Calculated properties

An In atom (with a share of the trapped electrons; neighbours O at 2.08, 2.18, 2.21 and 2.27 Å; nearest metal Zn at 3.02 Å; 1.75 Å from the defect) at an O vacancy (charge 0; the missing O was bonded to 3 In; nearest metals In at 1.7 Å, In at 1.8 Å, In at 2.1 Å, Zn at 3.1 Å and In at 3.2 Å) in amorphous form of InGaZnO4 was studied in HSE06 on r2SCAN geometries (remark: such values missed their lab check, which had only other elements; a learned potential made the glass), where its indium-115 quadrupolar coupling C_Q equals 366 MHz and its asymmetry parameter η of the electric field gradient tensor equals 0.72.